formula & space group & case & method & theoretical E_gap [eV] \\
\hline
Ta2Nb2VMoN6 & P-6 & +3% uniaxial strain along [0001], other dimensions held & DFT-r2SCAN & 0.00 \\